Calculated properties

formula, system, method, remark, smallest pseudocubic lattice constant [angstrom], median of the three pseudocubic lattice parameters [angstrom], longest pseudocubic lattice constant [angstrom]
antipolar orthorhombic (Pbca) ZrO2 with Lu on 6.25% of the cation sites and compensating vacancies on 1.56% of the O sites, "clamped to the polar phase's (111) plane at -2% biaxial strain, in its own lowest orientation, one quasi-random Zr30Lu2O63 cell", r2SCAN, not checked against measurements, 5.022, 5.090, 5.237
"antipolar Pbca phase of HfO2 with La and Ta substituted on 6.25% and 6.25% of the cation sites, respectively", "clamped to the polar phase's (001) plane at 0% biaxial strain, in its own lowest orientation, one quasi-random Hf28La2Ta2O64 cell", PBEsol, not checked against measurements, 5.032, 5.057, 5.251
antipolar orthorhombic (Pbca) ZrO2, "clamped to the polar phase's (011) plane at +2% biaxial strain, in its own lowest orientation", PBEsol, not checked against measurements, 5.024, 5.090, 5.362
Ti-doped Pbcn HfO2 (6.25 cat.% Ti), "clamped to the polar phase's (001) plane at 0% biaxial strain, in its own lowest orientation, one quasi-random Hf30Ti2O64 cell", r2SCAN, not checked against measurements, 5.011, 5.242, 5.617
"antipolar orthorhombic (Pbca) HfO2 with Mg on 3.12% of the cation sites, compensating vacancies on 1.56% of the O sites and uncompensated vacancies on 1.56% of the O sites", "stress-free, one quasi-random Hf31MgO62 cell", LDA, not checked against measurements, 4.944, 5.004, 5.164
"Sr-substituted Pbca Hf0.5Zr0.5O2 (antipolar orthorhombic), Sr/(all cations) = 3.12%, compensating O vacancy site fraction = 1.56%", "clamped to the polar phase's (111) plane at -3% biaxial strain, in its own lowest orientation, one quasi-random Zr16Hf15SrO63 cell", LDA, not checked against measurements, 4.930, 4.998, 5.143
"Cr-substituted Pbca HfO2 (antipolar orthorhombic), Cr/(all cations) = 12.5%, compensating O vacancy site fraction = 3.12%", "stress-free, one quasi-random Hf28Cr4O62 cell", PBEsol, not checked against measurements, 4.987, 5.012, 5.168
"vacancy-compensated Y-doped Pca2₁ HfO2, Y on 6.25% of cation sites and vacancies on 1.56% of O sites", "clamped to the polar phase's (111) plane at +2% biaxial strain, in its own lowest orientation, one quasi-random Hf30Y2O63 cell", PBEsol, not checked against measurements, 5.076, 5.104, 5.282
"La-substituted Pbca ZrO2 (antipolar orthorhombic), La/(all cations) = 6.25%, compensating O vacancy site fraction = 1.56%", "clamped to the polar phase's (111) plane at 0% biaxial strain, in its own lowest orientation, one quasi-random Zr30La2O63 cell", LDA, not checked against measurements, 5.018, 5.070, 5.235
"Ce-substituted Pca2₁ Hf0.5Zr0.5O2, 6.25% of cation sites", "clamped to the polar phase's (001) plane at +3% biaxial strain, in its own lowest orientation, one quasi-random Hf15Zr15Ce2O64 cell", r²SCAN+rVV10, not checked against measurements, 4.975, 5.219, 5.428
"tetragonal HfO2:Sr,Mo (P42/nmc, 6.25% Sr and 6.25% Mo relative to all cations)", "stress-free, one quasi-random Hf28Sr2Mo2O64 cell", r2SCAN, "not checked against measurements; the tetragonal cell is distorted, and is tetragonal only on average", 5.104, 5.136, 5.195
non-polar Pbcn phase of HfO2 with 6.25% of the cations replaced by La and 1.56% of the O sites vacant for charge compensation, "clamped to the polar phase's (111) plane at +1% biaxial strain, in its own lowest orientation, one quasi-random Hf30La2O63 cell", r²SCAN+rVV10, not checked against measurements, 5.031, 5.206, 5.473